rock-salt magnesium monoxide, S incorporated on the O sublattice (S<sub>O</sub>), charge +1, spin 1/2, about D2h symmetry, nucleus: S with 6 Mg at 2.31 to 2.33 Å, part of the defect and with the most spin by HSE (remark: the isotropic part lacks core polarization) → A<sub>iso</sub>(³³S) 5.65 MHz, uniaxial hyperfine constant (A∥ − a)/2 of sulfur-33 55.5 MHz
diamond cubic elemental silicon in Fd-3m, S-F pair (S<sub>Si</sub>–F<sub>i</sub>), charge 0, spin 1/2, about Cs symmetry, nucleus: S with 3 Si at 2.31 Å and 1 F at 2.47 Å, part of the defect, 2.31 Å from the atom with the most spin by PBEsol on HSE06 geometries (remark: probably depends on the cell's size; sensitive to the k-mesh; the isotropic part lacks core polarization) → A<sub>iso</sub>(³³S) 78.9 MHz, uniaxial hyperfine constant (A∥ − a)/2 of sulfur-33 2.72 MHz
wurtzite AlN in P63mc, S on N's site next to Zr on Al's site, charge -1, spin 1/2, about C1 symmetry, nucleus: S with 3 Al at 2.18 to 2.19 Å and 1 Zr at 2.42 Å, part of the defect, 2.42 Å from the atom with the most spin by PBEsol on HSE06 geometries (remark: the ground state is unsure; the isotropic part lacks core polarization) → A<sub>iso</sub>(³³S) -8.33 MHz, uniaxial hyperfine constant (A∥ − a)/2 of sulfur-33 -0.29 MHz
monoclinic hafnium(IV) oxide, S-vacancy pair (S<sub>O</sub>–V<sub>O</sub>), charge +1, spin 1/2, on the O site with 3 Hf at a mean 2.08 Å and the O site with 3 Hf at a mean 2.08 Å, about C1 symmetry, nucleus: S with 4 Hf at 2.37 to 2.94 Å, part of the defect, 3.82 Å from the atom with the most spin by r2SCAN on HSE06 geometries (remark: the isotropic part lacks core polarization) → A<sub>iso</sub>(³³S) 36.8 MHz, uniaxial hyperfine constant (A∥ − a)/2 of sulfur-33 3.13 MHz
zinc-blende boron nitride, C-S pair (C<sub>N</sub>–S<sub>N</sub>), charge +1, spin 1/2, about Cs symmetry, nucleus: S with 4 B at 1.79 to 1.81 Å, part of the defect, 2.5 Å from the atom with the most spin by r2SCAN on HSE06 geometries (remark: the isotropic part lacks core polarization) → A<sub>iso</sub>(³³S) 29.7 MHz, uniaxial hyperfine constant (A∥ − a)/2 of sulfur-33 12.1 MHz
diamond-cubic germanium in Fd-3m, In-S pair (In<sub>Ge</sub>–S<sub>Ge</sub>), at the measured lattice, charge 0, spin 1/2, about C3v symmetry, nucleus: S with 3 Ge at 2.47 to 2.48 Å and 1 In at 2.65 Å, part of the defect, 2.47 Å from the atom with the most spin by DD-PBE0 on HSE06 geometries (remark: the cell is far too small for this state; sensitive to the k-mesh; the isotropic part lacks core polarization) → A<sub>iso</sub>(³³S) 201 MHz, uniaxial hyperfine constant (A∥ − a)/2 of sulfur-33 2.71 MHz
alpha-quartz silicon(IV) oxide in P3<sub>2</sub>21, S-vacancy pair (S<sub>O</sub>–V<sub>O</sub>), charge +1, spin 1/2, about C1 symmetry, nucleus: S with 2 Si at 2.10 Å, part of the defect, 2.1 Å from the atom with the most spin by DD-PBE0 on HSE06 geometries (remark: this charge is never the stable one; the isotropic part lacks core polarization) → A<sub>iso</sub>(³³S) 63.0 MHz, uniaxial hyperfine constant (A∥ − a)/2 of sulfur-33 10.5 MHz